Relaxed structures from a DFT study of these cases:
- Mo(CO)6 adsorbed on α-cristobalite SiO2(101) with 4.9 OCH3 per nm²
- the reaction Mo(CO)6 → Mo(CO)5* + CO on α-cristobalite SiO2(101) with 4.9 OCH3 per nm²

They can include metastable forms and reference structures, such as a clean host or a free molecule. Learned potentials proposed many of the starting structures, and made any amorphous part.

A slab (C8H32O64Si32), relaxed in r2SCAN+rVV10 with the first 40 atoms held:
136
Lattice="12.8567 0 0 -2.0524 12.6918 0 0 0 32.5" pbc="T T F"
H 7.08 2.814 6
H 3.353 5.987 6
H -0.375 9.16 6
H 8.755 12.333 6
H 1.73 0.184 6.474
H 10.859 3.357 6.474
H 7.132 6.53 6.474
H 3.405 9.703 6.474
O 5.86 1.102 7.332
O 2.133 4.275 7.332
O 11.262 7.448 7.332
O 7.535 10.621 7.332
Si 6.589 2.542 7.355
Si 2.862 5.715 7.355
Si -0.866 8.888 7.355
Si 8.264 12.061 7.355
Si 2.254 0.295 7.843
O 9.267 0.518 7.774
Si 11.383 3.467 7.843
O 5.539 3.691 7.774
Si 7.656 6.64 7.843
O 1.812 6.864 7.774
Si 3.929 9.813 7.843
O 10.941 10.037 7.774
O 0 2.816 7.898
O 9.129 5.989 7.898
O 5.402 9.162 7.898
O 1.675 12.335 7.898
Si 5.232 0.017 8.345
O 2.383 1.84 8.29
Si 1.505 3.19 8.345
O 11.512 5.013 8.29
Si 10.634 6.363 8.345
O 7.785 8.186 8.29
Si 6.907 9.536 8.345
O 4.058 11.358 8.29
O 7.806 2.577 8.414
O 4.078 5.75 8.414
O 0.351 8.923 8.414
O 9.481 12.096 8.414
Si 9.104 1.719 8.844
Si 5.377 4.891 8.844
Si 1.65 8.064 8.844
Si 10.779 11.237 8.844
O 10.406 2.675 8.865
O 6.679 5.847 8.865
O 2.952 9.021 8.865
O -0.775 12.194 8.865
O 5.259 0.653 9.831
O 1.532 3.826 9.831
O 10.661 6.999 9.831
O 6.934 10.172 9.831
O 8.911 1.116 10.328
O 5.183 4.289 10.328
O 1.456 7.461 10.328
O 10.585 10.634 10.328
Si 4.689 0.406 11.319
O 0.189 2.16 11.32
Si 0.963 3.579 11.319
O 9.317 5.333 11.318
Si 10.092 6.752 11.319
O 5.589 8.506 11.318
Si 6.364 9.925 11.319
O 1.861 11.68 11.32
O 3.671 1.588 11.724
O -0.058 4.76 11.725
O 9.072 7.932 11.724
O 5.344 11.105 11.724
Si 9.519 1.292 11.815
Si 5.791 4.465 11.815
Si 2.064 7.638 11.815
Si -1.664 10.81 11.815
O 10.984 0.625 11.92
O 7.256 3.796 11.918
O 3.529 6.969 11.922
O -0.199 10.142 11.92
O 9.666 2.854 12.202
O 5.94 6.027 12.201
O 2.212 9.2 12.201
O -1.515 12.372 12.202
Si 12.501 1.022 12.324
Si 8.773 4.195 12.322
Si 5.046 7.368 12.323
Si 1.318 10.54 12.324
O 5.901 0.443 12.387
O 2.175 3.617 12.387
O 11.303 6.789 12.388
O 7.575 9.962 12.387
O 8.52 0.55 12.844
Si 3.48 2.773 12.814
O 4.794 3.723 12.845
Si -0.248 5.945 12.815
O 1.065 6.896 12.845
Si 8.881 9.117 12.814
O 10.194 10.068 12.844
Si 5.154 12.291 12.814
O -0.245 1.607 13.831
O 8.881 4.782 13.828
O 5.158 7.954 13.83
O 1.427 11.125 13.831
O 3.204 2.223 14.308
O -0.522 5.396 14.309
O 8.606 8.568 14.308
O 4.879 11.741 14.308
H 4.38 0.557 14.725
H 0.656 3.73 14.72
H 9.783 6.903 14.721
H 6.058 10.079 14.724
H 0.995 0.29 14.853
H 10.103 3.456 14.862
H 6.396 6.633 14.85
H 2.658 9.801 14.856
C 0.037 0.802 14.971
C 9.148 3.974 14.971
C 5.441 7.15 14.97
C 1.701 10.317 14.971
H 12.104 0.063 15.136
C 4.194 1.566 15.098
H 5.133 2.127 15.094
H 8.352 3.24 15.127
C 0.472 4.739 15.095
H 1.411 5.3 15.088
H 4.649 6.414 15.138
C 9.597 7.91 15.095
H 10.536 8.472 15.093
H 0.908 9.58 15.131
C 5.871 11.087 15.097
H 6.809 11.65 15.092
H 0.091 1.464 15.836
H 9.197 4.634 15.837
H 5.501 7.812 15.834
H 1.754 10.976 15.837
H 3.817 1.513 16.119
H 0.098 4.684 16.118
H 9.22 7.855 16.117
H 5.496 11.032 16.119

A slab (C14H32MoO70Si32), relaxed in r2SCAN+rVV10 with the first 40 atoms held:
149
Lattice="12.8567 0 0 -2.0524 12.6918 0 0 0 32.5" pbc="T T F"
H 7.08 2.814 6
H 3.353 5.987 6
H -0.375 9.16 6
H 8.755 12.333 6
H 1.73 0.184 6.474
H 10.859 3.357 6.474
H 7.132 6.53 6.474
H 3.405 9.703 6.474
O 5.86 1.102 7.332
O 2.133 4.275 7.332
O 11.262 7.448 7.332
O 7.535 10.621 7.332
Si 6.589 2.542 7.355
Si 2.862 5.715 7.355
Si -0.866 8.888 7.355
Si 8.264 12.061 7.355
Si 2.254 0.294 7.843
O 9.266 0.518 7.774
Si 11.383 3.467 7.843
O 5.539 3.691 7.774
Si 7.656 6.64 7.843
O 1.812 6.864 7.774
Si 3.929 9.813 7.843
O 10.942 10.037 7.774
O 0 2.816 7.898
O 9.129 5.989 7.898
O 5.402 9.162 7.898
O 1.675 12.335 7.898
Si 5.232 0.017 8.345
O 2.383 1.84 8.29
Si 1.505 3.19 8.345
O 11.512 5.013 8.29
Si 10.634 6.363 8.345
O 7.785 8.186 8.29
Si 6.907 9.536 8.345
O 4.058 11.358 8.29
O 7.806 2.577 8.414
O 4.078 5.75 8.414
O 0.351 8.923 8.414
O 9.48 12.096 8.414
Si 9.105 1.72 8.84
Si 5.377 4.891 8.842
Si 1.65 8.065 8.848
Si 10.776 11.237 8.842
O 10.408 2.675 8.865
O 6.678 5.849 8.865
O 2.952 9.022 8.865
O -0.774 12.189 8.867
O 5.275 0.639 9.84
O 1.533 3.81 9.839
O 10.668 7.013 9.825
O 6.929 10.171 9.832
O 8.909 1.116 10.319
O 5.192 4.268 10.317
O 1.465 7.474 10.339
O 10.55 10.633 10.32
Si 4.736 0.377 11.338
Si 1 3.543 11.339
O 9.351 5.316 11.288
Si 10.114 6.738 11.314
O 5.603 8.504 11.337
Si 6.389 9.915 11.33
O 1.93 11.638 11.337
O 0.265 2.106 11.366
Si 9.554 1.303 11.788
O 3.708 1.547 11.757
Si 5.832 4.446 11.79
O -0.038 4.701 11.763
Si 2.077 7.621 11.829
O 9.077 7.888 11.754
O -0.192 10.101 11.815
Si -1.663 10.77 11.792
O 5.375 11.095 11.761
O 11.013 0.623 11.853
O 7.299 3.781 11.881
O 3.55 6.969 11.914
O 9.728 2.862 12.17
O 5.972 6.01 12.159
O -1.506 12.318 12.226
Si 12.515 0.972 12.342
Si 8.811 4.184 12.3
Si 5.073 7.342 12.321
O 2.196 9.177 12.267
Si 1.293 10.52 12.301
O 5.939 0.407 12.417
O 2.23 3.601 12.387
O 11.338 6.769 12.368
O 7.616 9.944 12.374
O 8.547 0.604 12.832
Si 3.536 2.76 12.819
O 4.852 3.701 12.834
Si -0.231 5.912 12.823
O 1.093 6.846 12.848
Si 8.9 9.088 12.829
O 10.245 9.997 12.843
Si 5.23 12.297 12.837
O 8.908 4.766 13.808
O 5.192 7.873 13.844
O 1.263 11.151 13.796
O 12.536 1.501 13.873
H 3.912 10.126 14.09
O 3.279 2.244 14.329
O -0.539 5.392 14.32
O 8.612 8.568 14.331
O 5.171 11.777 14.364
O 8.418 11.856 14.471
H 10.163 3.393 14.742
H 0.611 3.697 14.694
H 9.856 6.938 14.71
H -0.318 10.158 14.723
H 4.366 0.542 14.812
H 6.555 6.66 14.836
C 9.272 3.991 14.946
C 5.533 7.032 14.944
C 0.727 10.434 14.902
C 4.309 10.768 14.878
H -1.875 12.45 14.911
C 0.309 0.841 14.97
H 1.374 1.077 14.986
H 5.249 2.076 15
H 4.845 6.184 15.021
C 4.277 1.589 15.111
C 0.408 4.683 15.117
C 9.585 7.906 15.136
H 1.304 9.524 15.097
H 8.45 3.331 15.244
H 1.347 5.239 15.196
H 10.487 8.517 15.237
H 3.482 11.233 15.418
H 4.887 10.143 15.56
C 8.102 12.012 15.553
H 9.491 4.679 15.762
H 0.774 11.082 15.778
H -0.156 1.207 15.887
H 5.466 7.63 15.851
H -0.022 4.563 16.111
H 9.145 7.755 16.123
H 3.973 1.644 16.156
O 6.745 0.526 17.043
C 7.812 0.155 17.198
C 10.34 1.501 17.504
O 10.675 2.594 17.479
O 6.792 9.166 17.638
C 7.106 10.264 17.609
Mo 7.694 12.232 17.562
C 9.631 11.664 17.904
O 10.72 11.354 18.062
C 7.358 12.388 19.576
O 7.175 12.469 20.701

A slab (C14H32MoO70Si32), relaxed in r2SCAN+rVV10 with the first 40 atoms held:
149
Lattice="12.8567 0 0 -2.0524 12.6918 0 0 0 32.5" pbc="T T F"
H 7.08 2.814 6
H 3.353 5.987 6
H -0.375 9.16 6
H 8.755 12.333 6
H 1.73 0.184 6.474
H 10.859 3.357 6.474
H 7.132 6.53 6.474
H 3.405 9.703 6.474
O 5.86 1.102 7.332
O 2.133 4.275 7.332
O 11.262 7.448 7.332
O 7.535 10.621 7.332
Si 6.589 2.542 7.355
Si 2.862 5.715 7.355
Si -0.866 8.888 7.355
Si 8.264 12.061 7.355
Si 2.254 0.294 7.843
O 9.266 0.518 7.774
Si 11.383 3.467 7.843
O 5.539 3.691 7.774
Si 7.656 6.64 7.843
O 1.812 6.864 7.774
Si 3.929 9.813 7.843
O 10.942 10.037 7.774
O 0 2.816 7.898
O 9.129 5.989 7.898
O 5.402 9.162 7.898
O 1.675 12.335 7.898
Si 5.232 0.017 8.345
O 2.383 1.84 8.29
Si 1.505 3.19 8.345
O 11.512 5.013 8.29
Si 10.634 6.363 8.345
O 7.785 8.186 8.29
Si 6.907 9.536 8.345
O 4.058 11.358 8.29
O 7.806 2.577 8.414
O 4.078 5.75 8.414
O 0.351 8.923 8.414
O 9.48 12.096 8.414
Si 9.105 1.719 8.847
Si 5.377 4.892 8.846
Si 1.65 8.064 8.843
Si 10.779 11.238 8.85
O 10.407 2.676 8.864
O 6.68 5.848 8.865
O 2.952 9.021 8.865
O -0.774 12.192 8.866
O 5.249 0.645 9.835
O 1.538 3.816 9.831
O 10.652 7.014 9.828
O 6.933 10.186 9.82
O 8.912 1.134 10.335
O 5.19 4.299 10.335
O 1.453 7.45 10.321
O 10.592 10.648 10.346
Si 4.684 0.402 11.328
O 0.205 2.129 11.323
Si 0.963 3.555 11.313
O 9.332 5.306 11.286
Si 10.102 6.722 11.313
O 5.597 8.49 11.277
Si 6.347 9.918 11.297
O 1.845 11.681 11.338
O 3.67 1.588 11.737
O -0.066 4.736 11.695
O 5.324 11.093 11.701
Si 9.506 1.304 11.831
Si 5.789 4.476 11.827
Si 2.067 7.626 11.806
O 9.06 7.875 11.769
Si -1.665 10.817 11.84
O 10.972 0.642 11.931
O 7.254 3.807 11.943
O 3.535 6.966 11.912
O -0.203 10.151 11.963
O 9.655 2.861 12.243
O 5.938 6.035 12.224
O 2.206 9.188 12.184
Si 8.773 4.208 12.329
Si 5.047 7.381 12.319
O 7.583 9.957 12.341
Si 1.327 10.533 12.347
O -1.551 12.364 12.272
O 5.898 0.431 12.391
Si 12.483 1.032 12.364
O 2.173 3.627 12.38
O 11.318 6.761 12.372
O 8.481 0.571 12.836
Si 3.475 2.782 12.816
O 4.79 3.728 12.849
Si -0.231 5.911 12.794
O 1.072 6.872 12.832
Si 8.872 9.117 12.771
Si 5.157 12.266 12.802
O 10.194 10.03 12.857
O -0.269 1.663 13.844
O 8.9 4.868 13.806
O 5.171 8.037 13.785
O 1.472 11.079 13.862
O 4.977 11.571 14.244
O 3.178 2.252 14.312
O -0.506 5.351 14.282
O 8.506 8.597 14.3
H 11.13 8.329 14.626
H 4.234 0.516 14.72
H 0.797 3.788 14.719
H 10.455 6.721 14.811
H 2.934 9.94 14.802
O 8.233 11.936 14.818
H 5.992 6.473 14.89
H -1.709 12.64 14.867
C 0.124 1.003 15.045
H 9.887 3.49 15.009
C 8.968 4.08 14.995
C 5.353 7.352 15.019
C 1.903 10.266 14.957
C 4.13 1.537 15.094
H 5.104 2.035 15.076
H 8.105 3.412 15.074
C 0.492 4.757 15.114
H 1.254 9.394 15.077
H 1.367 5.408 15.192
C 10.52 7.706 15.281
H 1.024 1.486 15.427
H 4.388 7.041 15.427
C 9.139 8.237 15.408
H 7.803 0.39 15.458
C 5.086 12.214 15.504
H 5.839 8.037 15.713
H 12.177 1.088 15.778
H 8.963 4.76 15.846
C 8.44 11.328 15.769
H 1.837 10.87 15.86
H 4.1 12.53 15.853
H 3.765 1.509 16.121
H 0.056 4.621 16.104
H 5.494 11.498 16.215
H 10.978 7.606 16.262
O 8.528 8.278 16.472
O -0.865 10.643 16.618
C 10.889 10.485 16.902
Mo 8.951 10.345 17.478
C 7.016 10.322 18.186
C 9.184 12.085 18.324
O 5.962 10.37 18.626
O 11.378 0.436 18.8
C 9.585 9.423 19.204
O 9.973 8.968 20.178

A slab (C14H32MoO70Si32), relaxed in r2SCAN+rVV10 with the first 40 atoms held:
149
Lattice="12.8567 0 0 -2.0524 12.6918 0 0 0 32.5" pbc="T T F"
H 7.08 2.814 6
H 3.353 5.987 6
H -0.375 9.16 6
H 8.755 12.333 6
H 1.73 0.184 6.474
H 10.859 3.357 6.474
H 7.132 6.53 6.474
H 3.405 9.703 6.474
O 5.86 1.102 7.332
O 2.133 4.275 7.332
O 11.262 7.448 7.332
O 7.535 10.621 7.332
Si 6.589 2.542 7.355
Si 2.862 5.715 7.355
Si -0.866 8.888 7.355
Si 8.264 12.061 7.355
Si 2.254 0.294 7.843
O 9.266 0.518 7.774
Si 11.383 3.467 7.843
O 5.539 3.691 7.774
Si 7.656 6.64 7.843
O 1.812 6.864 7.774
Si 3.929 9.813 7.843
O 10.942 10.037 7.774
O 0 2.816 7.898
O 9.129 5.989 7.898
O 5.402 9.162 7.898
O 1.675 12.335 7.898
Si 5.232 0.017 8.345
O 2.383 1.84 8.29
Si 1.505 3.19 8.345
O 11.512 5.013 8.29
Si 10.634 6.363 8.345
O 7.785 8.186 8.29
Si 6.907 9.536 8.345
O 4.058 11.358 8.29
O 7.806 2.577 8.414
O 4.078 5.75 8.414
O 0.351 8.923 8.414
O 9.48 12.096 8.414
Si 9.104 1.717 8.844
Si 5.376 4.891 8.845
Si 1.649 8.064 8.843
Si 10.78 11.238 8.844
O 10.406 2.675 8.866
O 6.679 5.848 8.866
O 2.953 9.019 8.866
O -0.775 12.195 8.865
O 5.26 0.655 9.829
O 1.546 3.844 9.822
O 10.648 6.993 9.835
O 6.939 10.163 9.837
O 8.912 1.098 10.321
O 5.183 4.289 10.329
O 1.441 7.46 10.324
O 10.595 10.641 10.331
Si 4.708 0.397 11.322
O 0.206 2.151 11.258
Si 0.975 3.573 11.305
Si 10.106 6.752 11.335
Si 6.391 9.92 11.335
O 1.909 11.656 11.331
O 9.328 5.337 11.368
O 5.639 8.491 11.357
O 3.67 1.558 11.736
O -0.054 4.738 11.73
O 5.358 11.089 11.743
Si 9.536 1.275 11.801
Si 5.797 4.449 11.815
Si 2.076 7.617 11.801
O 9.096 7.933 11.763
Si -1.639 10.821 11.812
O 11.005 0.611 11.894
O 7.265 3.783 11.901
O 3.543 6.947 11.857
O -0.174 10.15 11.908
O 9.683 2.838 12.172
O 5.941 6.006 12.225
O 2.225 9.174 12.207
O -1.49 12.384 12.199
Si 12.52 1.032 12.282
Si 8.779 4.167 12.331
Si 5.044 7.347 12.319
Si 1.344 10.523 12.329
O 5.935 0.461 12.371
O 2.181 3.598 12.379
O 11.341 6.794 12.376
O 7.606 9.978 12.401
O 8.552 0.53 12.843
Si 3.484 2.753 12.816
O 4.802 3.696 12.84
Si -0.227 5.93 12.814
O 1.102 6.859 12.843
Si 8.911 9.135 12.835
O 10.222 10.086 12.846
Si 5.171 12.292 12.814
O -0.226 1.672 13.768
O 5.068 7.924 13.834
O 1.447 11.096 13.84
O 8.868 4.681 13.864
O 3.201 2.216 14.313
O -0.517 5.394 14.31
O 8.663 8.609 14.346
O 4.869 11.765 14.31
H 9.499 6.727 14.639
H 4.366 0.541 14.727
H 0.701 3.756 14.725
H 10.166 3.374 14.829
H 4.045 6.404 14.838
H 10.63 8.086 14.833
H 5.749 9.947 14.797
H 0.983 0.438 14.918
C -0.02 0.873 14.925
H 2.776 9.865 14.855
H 6.82 11.357 14.936
H 12.097 0.07 14.979
C 9.179 3.822 14.96
C 4.908 7.068 14.961
C 9.604 7.751 14.999
C 1.777 10.294 14.97
C 4.187 1.55 15.102
H 5.129 2.106 15.102
H 8.434 3.027 15.062
C 0.467 4.748 15.116
H 5.806 6.464 15.112
H 1.048 9.491 15.11
C 5.795 11.001 15.077
H 1.385 5.341 15.162
H -0.129 1.516 15.801
H 4.75 7.696 15.838
H 1.764 10.941 15.848
H 9.178 4.43 15.865
O -1.564 10.439 15.862
H 3.808 1.496 16.123
H 0.056 4.654 16.122
H 9.392 7.779 16.069
H 5.522 11.113 16.128
O 9.805 0.77 16.591
C 10.5 10.664 16.65
O 7.066 8.911 17.101
C 8.259 12.59 17.128
C 7.821 9.69 17.453
Mo 9.173 11.07 18.174
C 10.518 12.436 18.897
O 0.467 0.509 19.287
C 10.074 9.588 19.269
C 7.927 11.46 19.756
O 10.577 8.766 19.881
O 7.244 11.679 20.645

A slab (C14H32MoO70Si32), relaxed in r2SCAN+rVV10 with the first 40 atoms held:
149
Lattice="12.8567 0 0 -2.0524 12.6918 0 0 0 32.5" pbc="T T F"
H 7.08 2.814 6
H 3.353 5.987 6
H -0.375 9.16 6
H 8.755 12.333 6
H 1.73 0.184 6.474
H 10.859 3.357 6.474
H 7.132 6.53 6.474
H 3.405 9.703 6.474
O 5.86 1.102 7.332
O 2.133 4.275 7.332
O 11.262 7.448 7.332
O 7.535 10.621 7.332
Si 6.589 2.542 7.355
Si 2.862 5.715 7.355
Si -0.866 8.888 7.355
Si 8.264 12.061 7.355
Si 2.254 0.294 7.843
O 9.266 0.518 7.774
Si 11.383 3.467 7.843
O 5.539 3.691 7.774
Si 7.656 6.64 7.843
O 1.812 6.864 7.774
Si 3.929 9.813 7.843
O 10.942 10.037 7.774
O 0 2.816 7.898
O 9.129 5.989 7.898
O 5.402 9.162 7.898
O 1.675 12.335 7.898
Si 5.232 0.017 8.345
O 2.383 1.84 8.29
Si 1.505 3.19 8.345
O 11.512 5.013 8.29
Si 10.634 6.363 8.345
O 7.785 8.186 8.29
Si 6.907 9.536 8.345
O 4.058 11.358 8.29
O 7.806 2.577 8.414
O 4.078 5.75 8.414
O 0.351 8.923 8.414
O 9.48 12.096 8.414
Si 9.105 1.72 8.84
Si 5.378 4.891 8.843
Si 1.65 8.065 8.848
Si 10.776 11.237 8.842
O 10.408 2.675 8.865
O 6.678 5.849 8.865
O 2.952 9.021 8.866
O -0.774 12.19 8.867
O 5.275 0.639 9.839
O 1.534 3.81 9.839
O 10.668 7.012 9.825
O 6.931 10.171 9.832
O 8.907 1.115 10.318
O 5.194 4.27 10.32
O 1.461 7.474 10.338
O 10.551 10.631 10.319
Si 4.738 0.371 11.337
Si 1.004 3.538 11.339
O 9.36 5.31 11.291
Si 10.119 6.733 11.316
O 5.612 8.495 11.332
Si 6.392 9.909 11.331
O 1.938 11.629 11.333
O 0.273 2.1 11.362
O 11.017 0.62 11.841
Si 9.556 1.298 11.785
O 3.707 1.536 11.761
Si 5.835 4.443 11.793
O -0.035 4.693 11.767
Si 2.079 7.616 11.826
O 9.08 7.88 11.76
O -0.189 10.097 11.811
Si -1.66 10.765 11.791
O 5.375 11.084 11.766
O 7.303 3.78 11.882
O 3.552 6.963 11.9
O 9.73 2.855 12.173
O 5.969 6.005 12.174
O -1.504 12.313 12.227
Si 12.517 0.967 12.337
Si 8.816 4.179 12.303
Si 5.072 7.34 12.318
O 2.198 9.171 12.268
Si 1.296 10.514 12.298
O 5.943 0.402 12.414
O 2.236 3.597 12.386
O 11.346 6.767 12.366
O 7.619 9.936 12.375
O 8.552 0.595 12.829
Si 3.538 2.752 12.82
O 4.858 3.689 12.834
Si -0.226 5.907 12.824
O 1.1 6.838 12.847
Si 8.904 9.082 12.831
O 10.248 9.991 12.841
Si 5.233 12.291 12.837
O 8.915 4.758 13.811
O 5.174 7.886 13.837
O 1.266 11.15 13.791
O 12.534 1.499 13.867
H 3.915 10.121 14.098
O 3.278 2.24 14.331
O -0.537 5.39 14.322
O 8.62 8.566 14.336
O 5.17 11.776 14.366
O 8.421 11.859 14.442
H 0.603 3.685 14.684
H 9.879 6.938 14.681
H -0.321 10.161 14.712
H 4.369 0.532 14.787
H 10.203 3.427 14.762
C 9.279 3.979 14.948
H 4.896 6.105 14.898
C 0.72 10.444 14.899
C 4.309 10.769 14.882
H -1.898 12.447 14.914
C 0.302 0.837 14.965
H 1.371 1.055 14.975
H 5.239 2.068 15.029
H 6.522 6.83 15.001
C 5.453 7.046 14.954
C 4.269 1.57 15.111
C 0.404 4.668 15.115
C 9.599 7.894 15.127
H 1.299 9.54 15.112
H 8.48 3.276 15.209
H 1.345 5.219 15.202
H 10.495 8.512 15.243
H 3.48 11.236 15.418
C 8.111 11.954 15.532
H 4.886 10.15 15.571
H 9.439 4.663 15.781
H 0.752 11.102 15.768
H -0.152 1.217 15.881
H 5.155 7.58 15.856
H -0.03 4.542 16.107
H 9.161 7.717 16.11
H 3.946 1.597 16.152
O 6.778 0.39 17.126
C 7.847 0.013 17.254
C 10.354 1.365 17.535
O 10.666 2.465 17.511
O 6.861 9.012 17.533
C 7.168 10.112 17.539
Mo 7.741 12.086 17.554
C 9.694 11.535 17.815
O 10.793 11.239 17.928
C 7.478 12.155 19.586
O 7.348 12.183 20.721

A slab (C14H32MoO70Si32), relaxed in r2SCAN+rVV10 with the first 40 atoms held:
149
Lattice="12.8567 0 0 -2.0524 12.6918 0 0 0 32.5" pbc="T T F"
H 7.08 2.814 6
H 3.353 5.987 6
H -0.375 9.16 6
H 8.755 12.333 6
H 1.73 0.184 6.474
H 10.859 3.357 6.474
H 7.132 6.53 6.474
H 3.405 9.703 6.474
O 5.86 1.102 7.332
O 2.133 4.275 7.332
O 11.262 7.448 7.332
O 7.535 10.621 7.332
Si 6.589 2.542 7.355
Si 2.862 5.715 7.355
Si -0.866 8.888 7.355
Si 8.264 12.061 7.355
Si 2.254 0.294 7.843
O 9.266 0.518 7.774
Si 11.383 3.467 7.843
O 5.539 3.691 7.774
Si 7.656 6.64 7.843
O 1.812 6.864 7.774
Si 3.929 9.813 7.843
O 10.942 10.037 7.774
O 0 2.816 7.898
O 9.129 5.989 7.898
O 5.402 9.162 7.898
O 1.675 12.335 7.898
Si 5.232 0.017 8.345
O 2.383 1.84 8.29
Si 1.505 3.19 8.345
O 11.512 5.013 8.29
Si 10.634 6.363 8.345
O 7.785 8.186 8.29
Si 6.907 9.536 8.345
O 4.058 11.358 8.29
O 7.806 2.577 8.414
O 4.078 5.75 8.414
O 0.351 8.923 8.414
O 9.48 12.096 8.414
Si 9.105 1.718 8.844
Si 5.377 4.891 8.845
Si 1.649 8.064 8.844
Si 10.778 11.237 8.843
O 10.407 2.675 8.865
O 6.678 5.848 8.865
O 2.952 9.021 8.866
O -0.775 12.192 8.866
O 5.261 0.643 9.837
O 1.531 3.83 9.828
O 10.674 7.014 9.824
O 6.924 10.17 9.833
O 8.918 1.115 10.328
O 5.189 4.28 10.326
O 1.455 7.457 10.325
O 10.573 10.635 10.325
Si 4.711 0.407 11.336
O 0.229 2.146 11.333
Si 0.978 3.577 11.321
O 9.331 5.333 11.275
Si 10.104 6.752 11.309
Si 6.378 9.928 11.332
O 5.599 8.513 11.353
O 1.896 11.675 11.363
O 3.684 1.582 11.741
O -0.058 4.741 11.732
O 9.078 7.922 11.728
Si 9.543 1.299 11.808
Si 5.809 4.457 11.809
Si 2.073 7.624 11.809
Si -1.651 10.796 11.803
O 5.368 11.11 11.759
O 11.007 0.628 11.905
O 7.278 3.794 11.907
O 3.539 6.956 11.898
O -0.185 10.123 11.863
O 9.694 2.864 12.182
O 5.956 6.021 12.185
O 2.22 9.183 12.205
O -1.498 12.354 12.203
Si 12.524 1.008 12.328
Si 8.796 4.202 12.291
Si 5.051 7.352 12.327
Si 1.318 10.518 12.321
O 5.929 0.462 12.398
O 2.205 3.644 12.37
O 11.312 6.78 12.381
O 7.608 9.969 12.378
O 8.547 0.569 12.848
Si 3.493 2.783 12.813
O 4.821 3.712 12.846
Si -0.241 5.935 12.814
O 1.077 6.878 12.839
Si 8.901 9.111 12.815
O 10.226 10.045 12.844
Si 5.182 12.311 12.832
O -0.235 1.579 13.84
O 8.923 4.809 13.79
O 1.356 11.067 13.846
O 5.135 7.893 13.851
O 3.183 2.252 14.306
O -0.519 5.394 14.311
O 8.614 8.571 14.31
O 4.928 11.783 14.341
H 5.833 9.936 14.648
H 0.641 3.715 14.723
H 9.812 6.921 14.728
H 3.947 0.395 14.824
H 6.405 6.583 14.848
H 1.084 0.344 14.864
H 5.128 1.718 14.86
H 10.276 3.645 14.852
C 9.242 3.993 14.911
H 0.714 9.359 14.867
H 6.903 11.34 14.87
C 0.083 0.769 14.969
H 8.576 3.128 14.962
C 5.426 7.053 14.966
C 1.422 10.188 14.967
C 5.888 10.962 15.013
C 4.086 1.451 15.062
C 0.47 4.727 15.095
H 1.415 5.277 15.085
H 4.666 6.276 15.083
C 9.599 7.92 15.112
H 10.526 8.5 15.139
H 2.433 9.787 15.071
H 10.159 12.654 15.092
H 9.114 4.596 15.811
H 0.054 1.408 15.851
H 5.435 7.681 15.857
H 1.172 10.764 15.857
O 9.666 0.889 16.114
H 3.874 1.62 16.119
H 0.099 4.679 16.12
H 9.199 7.843 16.123
H 5.651 10.979 16.078
O 6.104 3.942 16.181
C 8.816 1.197 16.811
C 6.55 3.138 16.857
O 3.356 12.121 17.142
C 6.106 0.269 17.472
Mo 7.359 1.756 18.154
C 8.618 3.219 18.844
O 9.325 4.034 19.218
C 8.162 0.437 19.502
C 5.948 2.294 19.541
O 5.165 2.591 20.318
O 6.562 12.403 20.259
